PBEsol+DMFT predicts that CoNi2Zn [P4/mmm] has a maximum dynamically screened moment of a d shell in the paramagnetic state of 1.130 Bohr magnetons, a highest instantaneous on-site magnetic moment of the d electrons of 1.695 Bohr magnetons and a quasi-particle mass in units of the bare band mass of 2.506.
PBEsol+DMFT gives V₂TeSe₆ [P-31m, No. 162] (with the lattice vectors of Sn₂TeSe₆) a maximum dynamically screened moment of a d shell in the paramagnetic state of 1.473 Bohr magnetons, a highest instantaneous on-site magnetic moment of the d electrons of 2.152 Bohr magnetons and a quasi-particle mass in units of the bare band mass of 2.651.
PBEsol+DMFT predicts that WC-type ruthenium monoboride has a maximum dynamically screened moment of a d shell in the paramagnetic state of 0.081 Bohr magnetons, a highest instantaneous on-site magnetic moment of the d electrons of 1.508 Bohr magnetons and a quasi-particle mass in units of the bare band mass of 1.133.
PBEsol+DMFT gives HfMnAu6 [C2/m] a maximum dynamically screened moment of a d shell in the paramagnetic state of 3.871 Bohr magnetons and a highest instantaneous on-site magnetic moment of the d electrons of 3.949 Bohr magnetons.
PBEsol+DMFT gives Zr₃Nb₃Ir₂ [Pmm2, No. 25] (+2.25% shear deformation between [100] and [001]) a maximum dynamically screened moment of a d shell in the paramagnetic state of 0.083 Bohr magnetons, a highest instantaneous on-site magnetic moment of the d electrons of 1.741 Bohr magnetons and a quasi-particle mass in units of the bare band mass of 1.050.
PBEsol+DMFT gives Hf₅Os₄Co [P4/mmm, No. 123] a maximum dynamically screened moment of a d shell in the paramagnetic state of 0.451 Bohr magnetons, a highest instantaneous on-site magnetic moment of the d electrons of 1.497 Bohr magnetons and a quasi-particle mass in units of the bare band mass of 1.318.
PBEsol+DMFT predicts that BaRhBiO₆ [P-31m, No. 162] has a maximum dynamically screened moment of a d shell in the paramagnetic state of 0.165 Bohr magnetons, a highest instantaneous on-site magnetic moment of the d electrons of 1.485 Bohr magnetons and a quasi-particle mass in units of the bare band mass of 1.148.
PBEsol+DMFT predicts that NiCN2 [P63/mmc] (on the lattice of PbCN2) has a maximum dynamically screened moment of a d shell in the paramagnetic state of 0.809 Bohr magnetons, a highest instantaneous on-site magnetic moment of the d electrons of 1.048 Bohr magnetons and a quasi-particle mass in units of the bare band mass of 1.739.